DFT results

formula; space group; case; functional; remark; specific surface energy [J/m²]
Ag4SbPS6(001) surface; Cm; -; r²SCAN; perhaps lowered by a distortion; 0.24
(SF3)(BF4); I222; (411) surface; r2SCAN+rVV10; -; 0.07
TlGdTi2O6(001) surface; Pmn2_1; -; r²SCAN; may be polar; 0.90
Li12MgZn12In4Ge16; I-43m; (111) surface; r²SCAN; -; 0.56
RuN3Cl2(001) surface; P-1; -; r2SCAN+rVV10; -; 0.11
Cu2SCl(0001) surface; R3m; -; r²SCAN; -; 0.15
PtSnSe(010) surface; Pca2_1; -; r2SCAN+rVV10; -; 0.80
In2Sn(01-13) surface; P-3m1; -; r2SCAN+rVV10; perhaps lowered by a distortion; 0.48
fluorite-type AuGa2(331) surface; -; -; r²SCAN; -; 0.78
LiAl2TaN4(230) surface; Pmn2_1; -; r²SCAN; -; 1.82
ReTcSe2S2(012) surface; P-1; -; r2SCAN+rVV10; -; 0.66
Sc6Ag5(001) surface; Immm; -; r²SCAN; -; 1.18